First-principles data

- Cs₃AgO in Pm3̄m, No. 221: r2SCAN computed Eg 0.00 eV
- rock salt gallium nitride: r2SCAN computed smallest direct band-gap energy Eg,dir 3.38 eV [measured: GaN (wurtzite, P63mc): band gap = 3.4 eV (at Γ)]
- Sc2O3 in C2/m: r2SCAN computed smallest direct band-gap energy Eg,dir 4.51 eV [measured: Sc2O3 (Ia-3): band gap = 5.7 eV]
- Zr₄W₄Re₅ in C2/m, No. 12, compare: mixture: BEEF-vdW BEEF-vdW formation energy -0.229 eV per atom, BEEF-vdW ensemble standard deviation of the formation energy 0.041 eV per atom, spread of ΔE = E − E(competing-phase mixture) 12 meV atom⁻¹, fraction of the ensemble in which it is lower in energy than the mixture of competing phases 0.00 %